{"formula": "Ti2Ru5Al3", "sg": "P2/m, #10", "case": "(110) face, 8.3 Å slab", "xc": "DFT-r2SCAN", "E_surf [J/m²]": 2.91}
{"formula": "hexagonal LaBr3", "sg": "P63/m", "case": "(0001) surface, 11.1 Å film", "xc": "r2SCAN+D4", "E_surf [J/m²]": 0.40}
{"formula": "SrAu3", "sg": "R-3m, #166", "case": "(11-20) face, 9.3 Å slab", "xc": "PET-OMat-S (machine-learned potential)", "E_surf [J/m²]": 0.66}
{"formula": "Zn3Al", "sg": "R-3m, #166", "case": "(11-20) face, 4.2 Å slab", "xc": "DFT-PBEsol", "E_surf [J/m²]": 1.02}
{"formula": "ordered Ba0.5Sr0.25Ca0.25", "sg": "F-43m, #216", "case": "(110) face, 9.9 Å slab", "xc": "r2SCAN+SOC", "E_surf [J/m²]": 0.38}
{"formula": "CaMg5Ga2", "sg": "Immm", "case": "(100) surface, 10.1 Å film", "xc": "DFT-r2SCAN", "E_surf [J/m²]": 0.82}
{"formula": "VWMoRu", "sg": "F-43m, #216", "case": "(110) face, 10.8 Å slab", "xc": "MS1", "remark": "doubtful: it includes the strain energy of another functional's geometry", "E_surf [J/m²]": 2.97}
{"formula": "In2SbSe", "sg": "P4/mmm, #123", "case": "(110) face, 11.9 Å slab", "xc": "MACE-MPA-0 (machine-learned potential)", "E_surf [J/m²]": 0.18}
{"formula": "Sc2GaSn3", "sg": "I41/amd", "case": "(101) surface, 8.2 Å film", "xc": "DFT-r2SCAN", "E_surf [J/m²]": 1.04}
{"formula": "Ti3Ir2Ge3", "sg": "P-62m, #189", "case": "(10-10) face, 12.2 Å slab", "xc": "r2SCAN+SOC", "E_surf [J/m²]": 2.12}
{"formula": "Fe", "sg": "P6/mmm", "case": "(11-20) surface, 5.7 Å film", "xc": "DFT-PBEsol", "remark": "doubtful", "E_surf [J/m²]": 2.53, "experiment": "Fe (Im-3m): mean surface energy = 2.1 J/m² (generally measured just below the melting point)"}
{"formula": "Ga4SiO8", "sg": "C2/m, #12", "case": "(110) face, 8.5 Å slab", "xc": "HSEsol", "remark": "doubtful: it includes the strain energy of another functional's geometry", "E_surf [J/m²]": 1.42}
{"formula": "CaAgBi", "sg": "P63mc", "case": "(10-10) surface, 4.2 Å film", "xc": "DFT-PBEsol", "E_surf [J/m²]": 0.79}
{"formula": "Mn3Pt", "sg": "Pm-3m", "case": "(311) surface, 5.4 Å film", "xc": "DFT-r2SCAN", "remark": "doubtful", "E_surf [J/m²]": 1.60}
{"formula": "RhPt5", "sg": "Cmmm, #65", "case": "(100) face, 7.8 Å slab", "xc": "HSE12", "remark": "doubtful: it includes the strain energy of another functional's geometry", "E_surf [J/m²]": 2.05}
{"formula": "Fe4Pd4Ni", "sg": "I4/mmm, #139", "case": "(001) face, 7.2 Å slab", "xc": "DFT-HSE06", "remark": "doubtful: it includes the strain energy of another functional's geometry", "E_surf [J/m²]": 1.58}
{"formula": "HfCuGe2", "sg": "P4/nmm, #129", "case": "(100) face, 3.8 Å slab", "xc": "vdW-DF3-opt1", "remark": "doubtful: it includes the strain energy of another functional's geometry", "E_surf [J/m²]": 1.58}
{"formula": "YRh4Ge2", "sg": "P42/mnm, #136", "case": "(001) face, 3.8 Å slab", "xc": "DFT-r2SCAN", "E_surf [J/m²]": 1.82}
{"formula": "CaSbO4", "sg": "P-1", "case": "(110) surface, 11.4 Å film", "xc": "MACE-MPA-0 (machine-learned potential)", "E_surf [J/m²]": 0.71}
{"formula": "ZnIr2Sn2", "sg": "P-3m1, #164", "case": "(10-11) face, 12.4 Å slab", "xc": "SOGGA", "remark": "doubtful: it includes the strain energy of another functional's geometry", "E_surf [J/m²]": 1.34}
{"formula": "Pt2NiGe4", "sg": "R-3m, #166", "case": "(11-20) face, 7.8 Å slab", "xc": "MACE-MPA-0 (machine-learned potential)", "E_surf [J/m²]": 0.91}
{"formula": "SrPtCuAl5", "sg": "Imm2, #44", "case": "(010) face, 18.2 Å slab", "xc": "BEEF-vdW", "remark": "doubtful: it includes the strain energy of another functional's geometry", "E_surf [J/m²]": 1.22}
{"formula": "Pt3Cu", "sg": "R-3m, #166", "case": "(10-10) face, 3.9 Å slab", "xc": "MEAM (force field)", "E_surf [J/m²]": 1.63}
{"formula": "ordered Ba0.75Sr0.25", "sg": "Cmcm, #63", "case": "(001) face, 6.8 Å slab", "xc": "DFT-HSE06", "remark": "doubtful: it includes the strain energy of another functional's geometry", "E_surf [J/m²]": 0.30}
{"formula": "CaAuP", "sg": "P63/mmc", "case": "(11-20) surface, 6.3 Å film", "xc": "PET-MAD-S 1.6 (machine-learned potential)", "E_surf [J/m²]": 0.96}
{"formula": "BaSn2Te3", "sg": "P-3m1, #164", "case": "(10-10) face, 15.9 Å slab", "xc": "DFT-PBEsol", "E_surf [J/m²]": 0.40}
{"formula": "Nb5W4Al", "sg": "P4/mmm, #123", "case": "(101) face, 9.5 Å slab", "xc": "PET-MAD-S 1.6 (machine-learned potential)", "E_surf [J/m²]": 2.99}
{"formula": "YCuSe2", "sg": "P3m1, #156", "case": "(11-20) face, 6.1 Å slab", "xc": "DFT-PBEsol", "E_surf [J/m²]": 0.70}
{"formula": "Cs4RuO4", "sg": "C2/m, #12", "case": "(010) face, 13.2 Å slab", "xc": "DFT-PBEsol", "E_surf [J/m²]": 0.41}
{"formula": "BaNiO2", "sg": "Cmcm, #63", "case": "(100) face, 5.6 Å slab", "xc": "r2SCAN+rVV10", "E_surf [J/m²]": 1.27}
{"formula": "Pb3Sn3S2Se4", "sg": "P-3m1", "case": "(10-10) surface, 7.3 Å film", "xc": "r2SCAN+rVV10", "remark": "doubtful: it includes the strain energy of another functional's geometry", "E_surf [J/m²]": 0.45}
{"formula": "CrFe3Sb4", "sg": "P-3m1, #164", "case": "(10-10) face, 6.8 Å slab", "xc": "DFT-PBEsol", "E_surf [J/m²]": 1.38}